DFT results

HSE12s run on TaNbV2N4 in Pmm2 finished: density of states N(E) averaged over approximately EF ± 0.2 eV = 0.038 states/eV per atom